Within ωB97M-V/C-PCM//B3LYP-D4, the aqueous cleavage of the Ge-H bond of GeH(GeH3)2-H (a cluster model of germanium) by OH⁻ with N(CH3)4⁺ (direct reaction with 1 M pre-associated etchant without forming an adduct, 3 extra explicit solvent waters) (remark: this method missed its lab check; the change with temperature is unreliable; rough, as its top isn't a saddle; ωB97M-V's barriers for Ge and SiGe are far above those from measured etch rates) is found to have a log10(k_Eyring/s⁻¹) per bond at 80 °C with 1 mol/L pre-associated etchant of -6.9.
Within ωB97M-V//ωB97X-D3(BJ), the gas-phase dissociative electron attachment e⁻ + BMe(NEtMe) → B(NEtMe) + CH3⁻ (remark: not checked against measurements) is found to have a thermodynamic threshold (T = 0 K) of 2.77 eV.
1-hexene adsorbed on amorphous Si3N4 surface with 4.3 NH2 nm⁻² and 4.3 NH nm⁻² (slab cell with a surface area of 1.16 nm²) was studied in r2SCAN+rVV10 (remark: one patch of a glass that a learned potential made; the slab has a lower form), where its d(H_ads–N_surf), shortest equals 2.58 Å and its q_Bader of the adsorbed molecule equals -0.01 e.
the N interstitial at the (101) twin boundary of MnP-type NiSi (segregant areal density 0.99 nm^-2) was studied in r²SCAN (remark: a lower structure may exist), where its minimum N-Si distance equals 1.77 Å, its minimum N-Ni distance equals 1.94 Å, its Bader charge on the nitrogen solute equals -2.31 e and its dilation normal to the GB plane relative to the clean GB equals 0.03 Å.
Within DD-PBE0, diffusion of the As interstitial or interstitialcy along the Σ19 (331)[1-10] symmetric tilt grain boundary in diamond-cubic Si (charge 0) (remark: not checked against measurements) is found to have an energy of the segregated defect minus that of the same defect in bulk Si of -1.83 eV.
Within HSE06, Ag on In's site in free-standing monolayer InSe (remark: a lower bound, as the guest's own compounds aren't counted; not checked against measurements) is found to have a formation energy of the neutral defect under In-rich conditions, with μ_Ag referenced to fcc Ag of 1.69 eV and a formation energy of the neutral defect under Se-rich conditions, with μ_Ag referenced to fcc Ag of 0.40 eV.
Within HSE06, interstitial O near the interface of amorphous Al2O3 on bixbyite In2O3(001) (1.9 Å into the amorphous Al2O3 from interface 2, bonded to 2 Al + 1 In at charge +2, bonded to 4 Al at charge -2) (remark: one site in one model; a metastable level; the glass itself may hold the carrier; the defect moves or rebonds away from this site; its depth differs with its charge; this method missed its lab check) is found to have a charge-transition level (0/-1) above the valence band edge of bixbyite In2O3 of 2.55 eV, a transition level below conduction band of bixbyite In2O3 (0/-1) of 0.05 eV, a (0/-1) charge transition level above the VBM of amorphous Al2O3 of 2.17 eV, a separation between the amorphous Al2O3 conduction-band edge and the 0/-1 trap level, E_C − E_t of 3.27 eV, a charge-transition level (-1/-2) above the valence band edge of bixbyite In2O3 of 2.33 eV and a transition level below conduction band of bixbyite In2O3 (-1/-2) of 0.28 eV.
Within ωB97M-V//r2SCAN+rVV10, pyridine adsorbed on bare β-Ga2O3(010) (non-dissociative adsorption, θ = 0.73 nm⁻²) (remark: the surface is metastable, as it has a lower form) is found to have an electronic adsorption energy ΔE_ads, exothermic negative of -2.17 eV.
anatase TiO2 with 1 Y for Ti and 1 V for Ti in 8 formula units (lowest arrangement found, stress-free, space group Cm) was studied in r2SCAN+rVV10 (remark: not checked against measurements), where its average length of the bonds to titanium equals 1.937 Å, its ECoN(Ti) equals 5.7, its average length of the bonds to yttrium equals 2.226 Å, its ECoN(Y) equals 5.8, its average length of the bonds to vanadium equals 1.790 Å and its ECoN(V) equals 4.8.
the gas-phase dissociation AlF3(OMe2) → AlF2(OMe2) + F was studied in r2SCAN-D4//ωB97X-D3(BJ) (remark: not checked against measurements), where its bond dissociation energy at 0 K equals 6.98 eV.
Within r²SCAN, Mo on W's site in 2H-WSe2 (space group P63/mmc) (2H polytype, at the measured lattice, charge 0, atom: Se with 1 Mo at 2.52 Å and 2 W at 2.52 Å, 2.5 Å from the defect) is found to have a ground-state q_Bader(Se) of -0.53 e and a change in Se Bader charge relative to the perfect crystal of 0.01 e.
Within HSE06 on r2SCAN geometries, an O atom (bonded to 2 In, 1 Ga and 1 Zn; 2.73 Å from the defect) at interstitial H (charge -1; as H on metal; nearest metals In at 1.8 Å, In at 2.0 Å, In at 3.0 Å, Ga at 3.0 Å and Zn at 3.2 Å) in a-In–Ga–Zn–O with cation ratio In:Ga:Zn = 2:1:2 (remark: such values missed their lab check; a learned potential made the glass; usually not the lowest form at this charge) is found to have a C_Q (e²qQ/h) of ¹⁷O of -2.80 MHz.